{"formula": "α-cristobalite SiO2(101) with 4.9 single silanols per nm²", "case": "band of the Si-O stretch of OH bonded to Hf and Si (one mode per cell) at the reacting site after the step O-H* + Hf(NEtMe)4 → O-Hf(NEtMe)3* + HNEtMe, 1.6 nm² cell", "xc": "r2SCAN+rVV10", "remark": "the product may have lower forms", "d_avg of the bonds involved in the stretching mode [Å]": 1.649, "interatomic force constant along the bond axis, from the Cartesian Hessian [eV/Å²]": 22.5, "assigned motion's contribution to the vibrational band [%]": 80}